First-principles data

| Crystal | Space group | Case | Method | Remark | Result |
|---|---|---|---|---|---|
| Al3Ta | I4/mmm | (211) surface, outer planes as cut: Al/Ta/Al/Al at depths of 0.0/0.4/0.8/1.3 Å, axes: 3.8 × 3.8 × 8.6 Å | RPBE//rev-vdW-DF2 | not checked against measurements | surface energy (at mid-range chemical potentials) 1.99 J/m2 |
| Si(110) covered with hydrogen except at the reacting site | - | band of the rock of SiH2 bonded to Cl and Ge (one mode per cell) at the reacting site after the step SiH2Cl2(g) → SiH2Cl* + Cl* (at two bonded surface atoms (bare Ge and bare Ge)), cell area 1.3 nm² | r²SCAN+rVV10 | not checked against measurements; this method's intensities are noisy on Si and Ge, and weak ones by twofold or more; the product may have lower forms | integrated IR absorption intensity per cell, polarised along the surface normal 0.2 km/mol |
| ceria (CeO2) | Fm-3m | interstitial N | r²SCAN with HSE06 band edges | a lower state may be missing | 0–0 transition energy for electron capture starting from charge state 0 1.83 eV; relaxation energy E_rel (electron capture, initial charge 0) 0.62 eV; mean phonon energy of the q → q − 1 electron-capture transition with q = 0 57 meV; Huang–Rhys factor S (lower bound, electron capture, q = 0) 10.8; classical ΔEb for nonradiative electron capture at charge 0 0.60 eV; FWHM at 300 K of the luminescence from electron capture by a centre of charge 0 0.49 eV |
| aqueous cleavage of the Si-O bond of Si(OH)3-OAs(OH)2 (a cluster model of arsenic-doped oxide) by water | - | competing associative path, not the lowest found, 3 extra explicit waters, pure water | ωB97M-V/C-PCM//B3LYP-D4 | this method missed its lab check | Gibbs free energy of activation ΔG‡ at 25 °C for the greatest climb from the reactants or any previously reached minimum 87.0 kJ/mol |
| amorphous gallium zinc oxide with an atomic Ga:Zn ratio of 1:1 | - | O atom (bonded to 1 Ga and 2 Zn; 3.17 Å from the defect) at an O vacancy (charge 0; the missing O was bonded to 1 Ga and 2 Zn; nearest metals Ga at 1.4 Å, Zn at 1.6 Å, Zn at 2.2 Å, Ga at 3.1 Å and Ga at 3.5 Å) | DFT (r2SCAN) | such values missed their lab check; a learned potential made the glass | electric quadrupole coupling constant C_Q of the O-17 nucleus 4.34 MHz; η (EFG) 0.88 |
| bare a-InGaZnO4 | - | N atom (bonded to 2 C and Ti; one of 2 alike) of intact adsorbed Ti(NMe2)4, surface coverage 0.86 nm⁻² | r²SCAN ΔSCF on r²SCAN+rVV10 geometries | not checked against measurements; one small patch, and a learned potential made the glass; at best metastable, as a reacted form is lower | N 1s binding energy shift relative to N bonded to 2 C and Ti in gas-phase TDMAT 0.61 eV; initial-state part of the N 1s shift (relative to N bonded to 2 C and Ti in gaseous Ti(NMe2)4) 1.65 eV; final-state (screening) part of the N 1s shift (relative to N bonded to 2 C and Ti in gaseous Ti(NMe2)4) -1.04 eV |
| an O vacancy near the interface of amorphous Al2O3 on amorphous InGa3Zn2O8 | - | 4.9 Å into the amorphous InGa3Zn2O8 from interface 1, at a site bonded to 1 Ga + 1 In + 1 Zn | DFT (r2SCAN) | one site in one model; one charge is only metastable; the glass itself may hold the carrier; a lower structure may be missing; the same calculation in HSE06 missed its lab check | +2/+1 CTL referenced to the VBM of amorphous InGa3Zn2O8 1.76 eV; +2/0 CTL referenced to the VBM of amorphous InGa3Zn2O8 1.79 eV |
| gaseous IrF2 | - | name: iridium difluoride | ωB97M-V//ωB97X-D3(BJ) | - | Ir(6s) character of the attached electron's orbital at the anion's equilibrium geometry 57 %; Ir(5d) character of the attached electron's orbital at the anion's equilibrium geometry 40 %; RMS radius of the excess-electron orbital in the relaxed anion 1.6 angstrom |